| compound | symmetry | case | functional | remark | surface energy γ [J/m²] |
|---|---|---|---|---|---|
| CoFe | Imma | (001) surface, 4.0 Å film | MEAM (force field) | - | 2.38 |
| IrSn2(1 1 0) surface | Fm-3m | 6.7 Å thick layer | PET-OMAD-S (machine-learned potential) | - | 0.98 |
| PtNiGeSi(0 1 0) surface | P21/m | 3.6 Å thick layer | PET-OMat-S (machine-learned potential) | - | 1.03 |
| NiAs-type PtBi(11-20) surface | - | 8.7 Å thick layer | DFT (PBE) | doubtful: it includes the strain energy of another functional's geometry | 0.77 |
| BaRu2P2(1 0 1) surface | I4/mmm | 11.4 Å thick layer | MACE-MPA-0 (machine-learned potential) | - | 1.28 |
| zincblende AlP(1 1 0) surface | - | 5.8 Å thick layer | PBE+D3 | doubtful: it includes the strain energy of another functional's geometry | 1.16 |
| CoWP | Pnma | (001) surface, 13.4 Å film | r2SCAN meta-GGA | doubtful: it includes the strain energy of another functional's geometry | 2.56 |
| AgAl(11-20) surface | R-3m | 4.4 Å thick layer | PET-MAD-S 1.6 (machine-learned potential) | - | 1.17 |
| MoC(10-10) surface | P63/mmc | 12.6 Å thick layer | SevenNet-0 (machine-learned potential) | - | 2.13 |
| sphalerite-type CdSe(1 1 0) surface | - | 12.9 Å thick layer | PET-OMAD-S (machine-learned potential) | - | 0.34 |
| rocksalt YbS(0 0 1) surface | Fm-3m | 8.5 Å thick layer | r2SCAN meta-GGA | - | 0.67 |
| face-centered cubic Ru(1 1 1) surface | - | 6.5 Å thick layer | DFT (PBE) | - | 2.24 |